DFT results

Q: What does HSE06 on r²SCAN geometries give for an In atom (bonded to 6 O at 2.11 to 2.32 Å) (the higher in coupling of 2 such) in low-density amorphous structure of InGaZnO4 at 5.53 grams per cubic centimetre (defect-free, melt-quenched sample 5) (remark: such values missed their lab check, which had only other elements; a learned potential made the glass; the sign means little, as η is near 1)?
A: The C_Q(¹¹⁵In) is 147 MHz.

Task: estimate the r²SCAN+rVV10 result for the reaction MoCp2H2 → MoH(C5H5)2* + H* (MoCp2H2 = bis(cyclopentadienyl)dihydridomolybdenum) at a full inhibitor layer of (dimethylamino)trimethylsilane (bound by SiMe3(NMe2) → SiC5H14N* + ½ H2; 2.0 per nm²) on bare (110) face of molybdenum (1.54 nm² supercell) (remark: not checked against measurements; the inhibitors move aside, over an unknown barrier; the top may be a constrained point on the way into the layer).
Answer: transition-state energy referenced to the reactants at infinite separation 0.18 eV and change in transition-state energy due to the inhibitor (inhibited − uninhibited, most favorable site on each) 3.46 eV